Calculated properties

Task: estimate the PET-MAD-S 1.6 (machine-learned potential) result for GaHf4N2Sc [#187] (+1% uniaxial strain parallel to [1-100]).
Answer: volume 16.7 Å3/atom

Q: What does SevenNet-0 (machine-learned potential) give for Cs2LuScSe4 [#166]?
A: The C44 is 17.13 GPa, the Poisson's ratio (Voigt–Reuss–Hill average) is 0.281, the speed of sound (longitudinal, polycrystalline) is 3.364 km s⁻¹, the polycrystalline transverse sound velocity is 1.858 km s⁻¹ and the Debye temperature from elastic wave velocities is 196.2 K.

Q: What does PBEsol give for As2CoNiY [#129]?
A: The density of electronic states g(E) within roughly 0.2 eV on either side of the Fermi level is 0.504 states/eV per atom.

Task: estimate the PET-OMat-S (machine-learned potential) result for SbGa3N4 [Cm].
Answer: bulk elastic modulus 69 GPa

Task: estimate the HSE06 result for Cu6Sn [#166].
Answer: C33 187.4 GPa, C44 29.67 GPa, Poisson's ratio (Voigt–Reuss–Hill average) 0.386, speed of sound (longitudinal, polycrystalline) 4.160 km s⁻¹, polycrystalline transverse sound velocity 1.795 km s⁻¹ and Debye temperature from elastic wave velocities 253.8 K

Task: estimate the r²SCAN+D3(BJ) result for Ge3S4Te2 [#156] (-0.5% (0001) biaxial strain).
Answer: volume 22.0 Å3/atom

Q: What does PBEsol give for Ba2EuSb2 [#164]?
A: The net magnetic moment μ is 1.40 μ_B/atom.

Task: estimate the vdW-DF-C09 result for PCl2 [P-1].
Answer: lowest ω_opt(Γ) (< 0 if imaginary) 79.51 1/cm

Q: What does vdW-DF give for a free-standing 2D crystal of InSbSiTe4 (in the InSbGeTe4 lattice) (remark: doubtful)?
A: The E_vac − E_CBM is 4.23 eV.

Task: estimate the r²SCAN result for BaNiO6SbSr [#216].
Answer: a-axis lattice constant 7.930 Å, mass per unit volume 6.678 g/cm3 and mean NN distance 2.137 Å

Q: What does r²SCAN give for SnTiZn [#194]?
A: The ΔE_f is -0.12 eV per atom.

Q: What does PET-OMAD-S (machine-learned potential) give for Hf5Sb4 [I4/m]?
A: The Voigt–Reuss–Hill shear modulus is 28.79 GPa, the VRH-averaged elastic modulus E is 73.68 GPa, the C11 is 80.53 GPa, the C12 is 48.71 GPa, the C13 is 41.52 GPa and the C33 is 78.05 GPa.

Task: estimate the r²SCAN result for CSiTi3 [#221].
Answer: mass per unit volume 4.383 g/cm3, mean NN distance 2.227 Å, a-axis lattice constant 4.113 Å and ⟨d_NN⟩ (Si site, 12-fold coordination) 2.909 Å

Task: estimate the PET-OMat-S (machine-learned potential) result for CoCuNbW [#25].
Answer: ΔE_f 0.15 eV per atom

Task: estimate the r²SCAN result for HfSe3Sr [#140].
Answer: direction-averaged hole mass m_h (harmonic mean) 0.260 mₑ

Q: What does r²SCAN give for MnNbNi2 [#139] (in the MoMnNi2 lattice)?
A: The bulk elastic modulus is 217 GPa.

Q: What does HSE06 give for NTa2 [#162] (-1.5% (0001) biaxial strain)?
A: The volume is 13.0 Å3/atom.

Task: estimate the r²SCAN result for Al4Co2Pt [#44].
Answer: density of electronic states g(E) within roughly 0.2 eV on either side of the Fermi level 0.437 states/eV per atom, Voigt–Reuss–Hill shear modulus 68.41 GPa, VRH-averaged elastic modulus E 179.3 GPa, Poisson's ratio (Voigt–Reuss–Hill average) 0.310, speed of sound (longitudinal, polycrystalline) 5.739 km s⁻¹ and polycrystalline transverse sound velocity 3.010 km s⁻¹

Q: What does EAM (force field) give for AlCu3Pt4 [#139] (remark: doubtful: it relaxed to a cell whose proportions differ from the given one's by over 8%)?
A: The Voigt–Reuss–Hill shear modulus is 54.74 GPa, the VRH-averaged elastic modulus E is 150.0 GPa, the C11 is 248.9 GPa, the C12 is 173.4 GPa, the C13 is 171.6 GPa and the C33 is 214.9 GPa.

Q: What does r²SCAN give for Ti3Sn2N5 [C2/m] (-1% biaxial strain in the (010) plane)?
A: The density of electronic states g(E) within roughly 0.2 eV on either side of the Fermi level is 0.441 states/eV per atom, the strain energy is 2.027 meV atom⁻¹ and the half-trace of the in-plane stress tensor (compression negative) is -2.743 GPa.

Task: estimate the PBEsol result for Cd3S2Se [#160].
Answer: ΔE_f -0.61 eV per atom

Q: What does PBEsol give for CuNi2Ti3 [#164]?
A: The density of electronic states g(E) within roughly 0.2 eV on either side of the Fermi level is 1.310 states/eV per atom.

Q: What does HSE12 give for C3Ge5PbSi7 [#160] (at 8 GPa)?
A: The computed band gap is 0.00 eV.

Task: estimate the HSE06 result for CuZn7 [#69] (-3% (010) biaxial strain).
Answer: half-trace of the in-plane stress tensor (compression negative) -1.564 GPa